Simulation summary

[r²SCAN+rVV10] orthorhombic CoPTe (No. 31), neutral Co on the P site, 24-site supercell, all Δμ = 0 relative to the elemental phases (remark: doubtful: it includes the strain energy of another functional's geometry): energy of formation = 2.91 eV
[MS0] Hf3RhCoCuAl3 (P-6), neutral Al-on-Hf antisite, 27-atom cell, from the pure elements (remark: doubtful: it includes the strain energy of another functional's geometry): energy of formation = 0.95 eV
[vdW-DF3-opt1] hexagonal Nb2GaN (No. 194), neutral Ar interstitial, 32-site supercell, all Δμ = 0 relative to the elemental phases (remark: doubtful: it includes the strain energy of another functional's geometry): energy of formation = 7.47 eV
[GGA-PBEsol] monoclinic TiCu7Al5 (No. 5), neutral Al vacancy defect (next to 5 Al, 8 Cu and 1 Ti), 26-site supercell, all Δμ = 0 relative to the elemental phases: energy of formation = 2.36 eV
[SOGGA11] monoclinic Sc4GeAsTe2 (No. 10), neutral Ge vacancy defect, 32-site supercell, all Δμ = 0 relative to the elemental phases (remark: doubtful: it includes the strain energy of another functional's geometry): energy of formation = 2.78 eV
[r²SCAN] rhombohedral MnIn2HfO6 (No. 146), neutral Hf on the Mn site, 40-site supercell, all Δμ = 0 relative to the elemental phases (remark: doubtful): energy of formation = -2.31 eV
[r²SCAN] rhombohedral Hf2Ti3Al2C3 (No. 160), neutral Ti vacancy defect (site 1 of 3), 40-site supercell, all Δμ = 0 relative to the elemental phases: energy of formation = 6.14 eV
[r²SCAN] Sn2SSeTe2 (C2/m), neutral S-on-Sn antisite (next to 2 Se and 4 Te), 36-atom cell, from the pure elements: energy of formation = 1.80 eV
[GGA-PBEsol] FeCu4S4 (I-42m), neutral Cu-on-S antisite, 36-atom cell, from the pure elements: energy of formation = 3.12 eV
[GGA-PBEsol] triclinic Ba9In4N (No. 2), neutral In vacancy defect, 28-site supercell, all Δμ = 0 relative to the elemental phases: energy of formation = 1.03 eV
[r²SCAN+SOC] Sc2IrAl (Fm-3m), neutral Al vacancy, 32-atom cell, from the pure elements: energy of formation = 0.55 eV
[GAM] tetragonal Cu9ZnGa2 (No. 123), neutral Zn vacancy defect, 48-site supercell, all Δμ = 0 relative to the elemental phases (remark: doubtful: it includes the strain energy of another functional's geometry): energy of formation = 1.64 eV
[GGA-PBEsol] triclinic Ga7Al3 (No. 2), neutral Ga on the Al site (next to 2 Al and 10 Ga), in the gallium-rich limit, using a cell of 30 atoms: energy of formation = 0.05 eV
[vdW-DF-cx] tetragonal TiFePt14 (No. 123), neutral Pt vacancy defect (site 5 of 5), 32-site supercell, all Δμ = 0 relative to the elemental phases (remark: doubtful: it includes the strain energy of another functional's geometry): energy of formation = 1.85 eV
[r²SCAN] tetragonal MgPd14In (No. 123), neutral B interstitial, 32-site supercell, all Δμ = 0 relative to the elemental phases: energy of formation = -0.61 eV
[optB86b-vdW] monoclinic W5MoIr5Cu (No. 6), neutral Ir on the W site (site 3 of 5), 24-site supercell, all Δμ = 0 relative to the elemental phases (remark: doubtful: it includes the strain energy of another functional's geometry): energy of formation = -0.14 eV
[SevenNet-l3i5 (machine-learned potential)] Ti7CuAl6 (P2/m), neutral O interstitial, 28-atom cell, from the pure elements: energy of formation = -4.71 eV
[DFT-LDA] hexagonal BaMg6Zn4 (No. 187), neutral Mg vacancy defect (11-fold site), 33-site supercell, all Δμ = 0 relative to the elemental phases (remark: doubtful: it includes the strain energy of another functional's geometry): energy of formation = 1.80 eV
[PET-OMat-S (machine-learned potential)] monoclinic CsVP2S7 (No. 5), neutral S on the P site, 33-site supercell, all Δμ = 0 relative to the elemental phases: energy of formation = 2.21 eV
[HSE] trigonal ScRu3Sn2 (No. 164), neutral Sn vacancy defect (site 2 of 3), 36-site supercell, all Δμ = 0 relative to the elemental phases (remark: doubtful: it includes the strain energy of another functional's geometry): energy of formation = 4.41 eV
[PET-OMat-S (machine-learned potential)] HfZrCTe (P63mc), neutral H interstitial, 32-atom cell, from the pure elements: energy of formation = 0.56 eV
[GGA-PBEsol] monoclinic PbCd5S3Te3 (No. 8), neutral Te vacancy defect (next to 2 Cd and 2 Pb), 36-site supercell, all Δμ = 0 relative to the elemental phases: energy of formation = 0.91 eV
[SevenNet-0 (machine-learned potential)] hexagonal Mg3Ir2RhSn3 (No. 189), neutral native Rh interstitial, 27-site supercell, all Δμ = 0 relative to the elemental phases: energy of formation = 1.33 eV
[mBEEF] monoclinic TaMo4Si3 (No. 15), neutral Ta vacancy defect, 32-site supercell, all Δμ = 0 relative to the elemental phases (remark: doubtful: it includes the strain energy of another functional's geometry): energy of formation = 1.83 eV
[GGA-PBEsol] tetragonal Ba2ZrTiO6 (No. 99), neutral O vacancy defect (next to 1 Ti and 1 Zr), 30-site supercell, all Δμ = 0 relative to the elemental phases (remark: doubtful: it relaxed to a cell whose proportions differ from the given one's by over 8%): energy of formation = 6.16 eV
[GGA-PBEsol] tetragonal LaAl2Si2 (No. 139), neutral Si on the Al site, 45-site supercell, all Δμ = 0 relative to the elemental phases: energy of formation = 0.79 eV
[GGA-PBEsol] Mg2CuTeO6 (P1), neutral O vacancy (site 5 of 6), 30-atom cell, from the pure elements: energy of formation = 3.08 eV
[PET-MAD-S 1.6 (machine-learned potential)] tetragonal Y2PdGa7 (No. 99), neutral Ga vacancy defect (site 1 of 5), 30-site supercell, all Δμ = 0 relative to the elemental phases: energy of formation = 0.91 eV
[HSE] tetragonal K3In2Br5 (No. 139), neutral In on the K site (site 1 of 2), 30-site supercell, all Δμ = 0 relative to the elemental phases (remark: doubtful: it includes the strain energy of another functional's geometry): energy of formation = 2.44 eV
[rMS-RPBEl] triclinic In7PAs4Sb2 (No. 1), neutral Sb vacancy defect (site 2 of 2), 28-site supercell, all Δμ = 0 relative to the elemental phases (remark: doubtful: it includes the strain energy of another functional's geometry): energy of formation = 1.98 eV
[PET-OMat-S (machine-learned potential)] tetragonal Ru2NiCuAl2 (No. 99), neutral Ni on the Al site (8-fold site), 24-site supercell, all Δμ = 0 relative to the elemental phases: energy of formation = 1.65 eV
[r²SCAN] monoclinic Y8P3S4 (No. 12), neutral S vacancy defect (site 3 of 3), 30-site supercell, all Δμ = 0 relative to the elemental phases: energy of formation = 5.03 eV